Computed values

c-Si, carbon on a lattice site next to gold on a lattice site (C_Si–Au_Si), charge -1, spin 1, about C3v symmetry, nucleus: Si with 4 Si at 2.36 to 2.37 Å, 5.97 Å from the atom with the most spin, mean of 6 alike by PBEsol on HSE06 geometries (remark: the isotropic part lacks core polarization) → A_iso(²⁹Si) -15.7 MHz, ²⁹Si anisotropic hyperfine parameter b (with A∥ = a + 2b) -2.11 MHz